Formula  Symmetry  Functional  Result
triclinic SrCr₂(P₂O₇)₂  P1̄, triclinic  r²SCAN+U  nearest neighbours (P–O) 1.49 Å; nearest neighbours (Cr–O) 1.94 Å; nearest neighbours (Sr–O) 2.47 Å
tetragonal Li₂B₄O₇  I4₁cd, tetragonal  r2SCAN  nearest neighbours (B–O) 1.35 Å; nearest neighbours (Li–O) 1.96 Å
monoclinic Ag₃SbSe₂S₂  C2, monoclinic  r²SCAN+rVV10  nearest neighbours (Sb–S) 2.38 Å; nearest neighbours (Ag–S) 2.50 Å; nearest neighbours (Sb–Se) 2.53 Å; nearest neighbours (Ag–Se) 2.57 Å
Sr2ScMoO6  P21/c  r²SCAN+U  nearest neighbours (Mo–O) 1.92 Å; nearest neighbours (Sc–O) 2.06 Å; nearest neighbours (Sr–O) 2.55 Å
Ce3Ni2B2N3  I4/mmm  r2SCAN  nearest neighbours (B–N) 1.47 Å; nearest neighbours (Ni–B) 2.14 Å; nearest neighbours (Ce–N) 2.43 Å
orthorhombic Ba₂BiAlSe₅ (barium bismuth aluminum selenide)  Cmc2₁, orthorhombic  r²SCAN+rVV10  nearest neighbours (Al–Se) 2.35 Å; nearest neighbours (Bi–Se) 2.73 Å; nearest neighbours (Ba–Se) 3.24 Å
tetragonal CoSb₂O₄  P4₂/m, tetragonal  r²SCAN+U  nearest neighbours (Sb–O) 1.94 Å; nearest neighbours (Co–O) 2.07 Å
CuSeO4·H2O  P-1  r2SCAN  nearest neighbours (H–O) 0.98 Å; nearest neighbours (Se–O) 1.63 Å; nearest neighbours (Cu–O) 1.93 Å
cubic TbAs (terbium arsenide)  Fm3̄m, cubic  r2SCAN  nearest neighbours (Tb–As) 2.92 Å
cubic CuMg₃₁O₃₂ (copper magnesium oxide)  Pm3̄m, cubic  r2SCAN  nearest neighbours (Mg–O) 2.08 Å; nearest neighbours (Cu–O) 2.12 Å
hexagonal Fr₃Fe₂Cl₉ (francium iron chloride)  P6₃/mmc, hexagonal  r²SCAN+U+rVV10  nearest neighbours (Fe–Cl) 2.29 Å; nearest neighbours (Fr–Cl) 3.63 Å
rhombohedral Ba₂BiNbO₆ (barium bismuth niobium oxide)  R3̄, rhombohedral  r2SCAN  nearest neighbours (Nb–O) 2.00 Å; nearest neighbours (Bi–O) 2.34 Å; nearest neighbours (Ba–O) 2.73 Å
hexagonal SrAs (strontium arsenide)  P6̄2m, hexagonal  r²SCAN+rVV10  nearest neighbours (As–As) 2.50 Å; nearest neighbours (Sr–As) 3.13 Å
stibioclaudetite (SbAsO₃)  P2₁/c, monoclinic  r²SCAN+rVV10  nearest neighbours (As–O) 1.78 Å; nearest neighbours (Sb–O) 1.99 Å
orthorhombic Zn₃Sn₂O₇ (zinc tin oxide)  Cmc2₁, orthorhombic  r2SCAN  nearest neighbours (Zn–O) 1.98 Å; nearest neighbours (Sn–O) 2.03 Å
alpha-LiNbWO₆  -  r2SCAN  nearest neighbours (W–O) 1.75 Å; nearest neighbours (Nb–O) 1.91 Å; nearest neighbours (Li–O) 2.00 Å